{"formula": "NiAuSn", "sg": "I4/mmm", "xc": "LDA", "ΔEf [eV per atom]": -0.2}
{"formula": "tetragonal tantalum digermanide (TaGe2)", "sg": "I4/mcm", "xc": "vdW-DF3-opt2", "ΔEf [eV per atom]": 0.0}